First-principles data

We ran PBEsol ΔSCF on r²SCAN+rVV10 geometries on a surface Hf atom (bonded to 6 O, and to O of the adsorbate; 0.8 Å below the adsorbate-free surface's top heavy atom) beside intact adsorbed Si(OEt)4 on bare monoclinic HfO2(-111) (coverage 0.76 per nm²) (remark: its lab check passed, but had no case like this; less sure for a transition metal in a compound) and found that its hafnium 4f7/2 core-electron binding energy shift (ΔCEBE) from the same level in the substrate is -0.13 eV. When the reaction HfH2* + 2 F* → HfH2F2(g) at the added Hf atom (originally bonded to 6 F) on HfF4(100) with one added HfF4 unit (1.52 nm² cell) is calculated with ωB97M-V//r²SCAN+rVV10 (remark: not checked against measurements), the E_des of the etch product is 2.32 eV. We ran PBEsol on the band of the bend of OH bonded to Si (mixed with the Si-O stretch of OH bonded to Si; motion of the slab's own bonds; 2 modes per cell) at the reacting site before the step O-H* + MoCl5 → O-MoCl4* + HCl on hydroxylated α-cristobalite SiO2(101) (single silanols, 4.9 OH/nm²) (cell area 1.6 nm²) (remark: not checked against measurements; rough, from few k-points) and found that its integrated IR absorption intensity per cell, summed over both in-plane polarisations is 210 km/mol. When an O atom (bonded to 3 In and 1 Zn; 3.36 Å from the defect) at interstitial H (charge -1; as H on metal; nearest metals In at 1.8 Å, In at 1.9 Å, Zn at 2.7 Å, Zn at 3.0 Å and In at 3.2 Å) in non-crystalline In–Ga–Zn oxide with [In]:[Ga]:[Zn] = 2:1:1 is calculated with HSE06 on r²SCAN geometries (remark: such values missed their lab check; a learned potential made the glass; usually not the lowest form at this charge), the C_Q(¹⁷O) is -3.77 MHz.